According to r2SCAN + SOC, Fe$_{6}$Ga$_{2}$C (P4/mmm, tetragonal) has an orbital moment per C atom (M ∥ c) of 0.005 μ_B.